Computed values

| Crystal | Space group | Method | Heat of formation [eV atom⁻¹] |
|---|---|---|---|
| Ni3Fe2O6 | C2/m | r²SCAN+U | -1.38 |
| B2CCo3Mn3 | P-62m | DFT-r2SCAN | -0.21 |